At the r2SCAN meta-GGA level, an O atom (bonded to 2 Ga and 1 Zn; 3.85 Å from the defect) at an O vacancy holding one H (charge -1; as H on metal; the missing O was bonded to 1 In, 1 Ga and 1 Zn; nearest metals Zn at 2.0 Å, In at 2.1 Å, Ga at 2.2 Å, Ga at 2.6 Å and Ga at 2.9 Å) in amorphous InGaZnO4 (remark: such values missed their lab check; a learned potential made the glass; it may ionize in a larger cell; metals trap two of the electrons, and in HSE06 such forms are almost never as stable as charge +1) shows a ¹⁷O quadrupole coupling constant (C_Q) of 5.24 MHz and an EFG asymmetry parameter η of 0.52.